Simulation summary

KNaPdSe2 in Cmc21, (110) surface, 7.1 Å film | WC (remark: doubtful: it includes the strain energy of another functional's geometry) | surface energy: 0.80 J m⁻²
InGa2AsSb2 in Imm2, (010) surface, 12.9 Å film | DFT-HSE06 | surface energy: 0.48 J m⁻²
(001) tetragonal NdScGe surface in I4/mmm, No. 139, film thickness 7.9 Å | SevenNet-0 (machine-learned potential) | surface energy: 0.48 J m⁻²
(110) tetragonal SrCa₂Al surface in P4/mmm, No. 123, film thickness 5.3 Å | SevenNet-0 (machine-learned potential) | surface energy: 0.27 J m⁻²